Simulation summary

NiSi in Pnma, cleavage on the (100) plane, MnP-type structure, axes b < a < c, cut between atomic planes 0.73 Å apart, with Si outermost on both sides | PBEsol on rescaled r2SCAN geometries (remark: not checked against measurements; may depend on the slab's thickness) | relaxed W_sep (1×1 cell, total for the two surfaces): 4.89 J m-2
cubic copper in Fm-3m, (100) cleavage through a layer of substitutional Ca on Cu sites, calcium sheet concentration 3.92/nm², equivalent to 1 in every 4 primitive planar cells, neutral supercell, split at an interlayer distance of 1.79 Å | PBEsol on rescaled r2SCAN geometries (remark: not checked against measurements) | relaxed W_sep (total for the two surfaces): 2.02 J m-2
hexagonal ruthenium in P63/mmc, (0001) cleavage through a layer of substitutional Al on Ru sites, aluminum sheet concentration 5.26/nm², equivalent to 1 in every 3 primitive planar cells, neutral supercell, split at an interlayer distance of 2.13 Å | DFT-r2SCAN (remark: not checked against measurements) | relaxed W_sep (total for the two surfaces): 4.85 J m-2
cubic rhodium in Fm-3m, (111) cleavage through a layer of substitutional Re on Rh sites, rhenium sheet concentration 4.0/nm², equivalent to 1 in every 4 primitive planar cells, neutral supercell, split at an interlayer distance of 2.19 Å | RPBE on rescaled r2SCAN geometries (remark: not checked against measurements; may be of another magnetic state) | relaxed W_sep (total for the two surfaces): 4.00 J m-2
cubic aluminum in Fm-3m, (111) cleavage through a layer of substitutional Ni on Al sites, nickel sheet concentration 3.63/nm², equivalent to 1 in every 4 primitive planar cells, neutral supercell, split at an interlayer distance of 2.30 Å | PBEsol on rescaled r2SCAN geometries (remark: not checked against measurements) | relaxed W_sep (total for the two surfaces): 2.06 J m-2
orthorhombic Cu3Sn in Pmmn, cleavage along the (010) plane, D0a structure, axes b < c < a, cleaved between planes 2.14 Å apart, mixed Cu/Sn termination on both surfaces | PBEsol on rescaled r2SCAN geometries (remark: not checked against measurements) | relaxed W_sep (1×1 cell, total for the two surfaces): 2.29 J m-2 | unrelaxed cleavage energy (total for both faces): 2.43 J m-2 | maximum traction under rigid separation (estimated at the r2SCAN peak-traction opening): 18.4 GPa
cubic iridium in Fm-3m, (111) cleavage through a layer of substitutional Mg on Ir sites, magnesium sheet concentration 3.91/nm², equivalent to 1 in every 4 primitive planar cells, neutral supercell, split at an interlayer distance of 2.22 Å | r2SCAN+rVV10 on r2SCAN geometries (remark: not checked against measurements) | relaxed W_sep (total for the two surfaces): 5.64 J m-2
rhombohedral bismuth selenide in R-3m, cleavage along the (0001) plane, tetradymite structure, both surfaces Se-terminated, split across an interplanar spacing of 2.80 Å | rev-vdW-DF2 on rescaled r2SCAN+rVV10 geometries (remark: not checked against measurements) | relaxed W_sep (1×1 cell, total for the two surfaces): 0.267 J m-2 | unrelaxed cleavage energy (total for both faces): 0.267 J m-2 | critical cleavage stress σ_c (rigid blocks, estimated at the separation where the r2SCAN+rVV10 stress peaks): 1.28 GPa
orthorhombic hafnium disilicide in Cmcm, cleavage along the (110) plane, C49 structure, axes c < a < b, cut between atomic planes 0.70 Å apart, with Si outermost on both sides | r2SCAN+rVV10 on r2SCAN geometries (remark: not checked against measurements; r2SCAN probably overstates the clean faces' magnetism; may depend on the slab's thickness; the slab may have begun to change phase, so it may depend on the thickness) | relaxed W_sep (1×1 cell, total for the two surfaces): 4.25 J m-2